[DFT (LDA)] orthorhombic ZrTiN(010) (Cmmm, orthorhombic), 3.8 Å film: work function = 3.75 eV
[DFT-PBEsol] CoCu (Pmmn), (001) surface, 5.0 Å film: work function = 4.44 eV
[DFT-PBEsol] TiTaN (Cmmm), (100) surface, 3.5 Å film: work function = 3.21 eV
[DFT-PBE] hafnium monocarbide, (001)-oriented film, about 12 Å thick: work function = 4.27 eV